Computed values

Q: What does optB86b-vdW on r²SCAN geometries give for Rh diffusion by exchange with a vacancy in hafnium monocarbide (space group Fm-3m, #225) (occupying the Hf lattice site, associated with a missing Hf atom) (remark: the same calculation in r2SCAN missed its lab check; a lower path may be missing)?
A: The activation energy for diffusion with a frozen-in vacancy concentration is 3.10 eV.

Task: estimate the RPBE on r²SCAN geometries result for Bi migration by the vacancy mechanism in RuAl (space group Pm-3m) (on Ru's site, paired with a vacancy of Ru) (remark: the same calculation in r2SCAN missed its lab check; may not be converged with the cell's size; an upper bound).
Answer: activation energy for diffusion with a frozen-in vacancy concentration 2.00 eV

Q: What does optB86b-vdW on r²SCAN geometries give for Ag diffusion by exchange with a vacancy in niobium diboride (space group P6/mmm, #191) (occupying the Nb lattice site, associated with a missing Nb atom) (remark: the same calculation in r2SCAN missed its lab check; an upper bound)?
A: The activation energy for diffusion with a frozen-in vacancy concentration is 5.35 eV.

Q: What does RPBE on r²SCAN geometries give for Mn diffusion by exchange with a vacancy in rhodium aluminide (space group Pm-3m, #221) (occupying the Al lattice site, associated with a missing Al atom) (remark: the same calculation in r2SCAN missed its lab check)?
A: The activation energy for diffusion with a frozen-in vacancy concentration is 2.46 eV.

Q: What does optB86b-vdW on r²SCAN geometries give for Ta diffusion by exchange with a vacancy in Al3 Ni2 (space group P-3m1, #164) (occupying the Al lattice site, associated with a missing Al atom) (remark: the same calculation in r2SCAN missed its lab check)?
A: The activation energy for diffusion with a frozen-in vacancy concentration is 0.59 eV.

Task: estimate the PBEsol on r²SCAN geometries result for Ca diffusion by exchange with a vacancy in divanadium nitride (space group P-31m, #162) (occupying the V lattice site, associated with a missing V atom) (remark: the same calculation in r2SCAN missed its lab check).
Answer: activation energy for diffusion with a frozen-in vacancy concentration 2.23 eV

Task: estimate the PBEsol on r²SCAN geometries result for Bi diffusion by exchange with a vacancy in tantalum mononitride (space group P-6m2, #187) (occupying the N lattice site, associated with a missing N atom) (remark: the same calculation in r2SCAN missed its lab check; a structure wasn't relaxed in its final electronic state).
Answer: activation energy for diffusion with a frozen-in vacancy concentration 3.73 eV

Task: estimate the RPBE on r²SCAN geometries result for La diffusion by exchange with a vacancy in vanadium mononitride (space group P-6m2, #187) (occupying the V lattice site, associated with a missing V atom) (remark: the same calculation in r2SCAN missed its lab check; a structure wasn't relaxed in its final electronic state).
Answer: activation energy for diffusion with a frozen-in vacancy concentration 1.17 eV